| Compound | System | Functional | Remark | BE(Hf 4f7/2) relative to E<sub>vac</sub> of the surface prior to adsorption (single-line experimental calibration) [eV] |
|---|---|---|---|---|
| hydroxyl-covered monoclinic HfO<sub>2</sub>(-111) with OH densities of 2.3 nm⁻² (terminal) and 2.3 nm⁻² (bridging) | Hf atom (in C16H41HfN4; bonded to 4 N, and to O of the surface) of reacted Hf(NEt2)4 (turned into C16H41HfN4 (with H from the slab, on O)), coverage 0.57 per nm² | PBEsol ΔSCF on r²SCAN+rVV10 geometries | its lab check passed, but had no case like this; its calibration, in a metal, may not carry over; other products may be lower; less sure for a transition metal in a compound | 19.77 |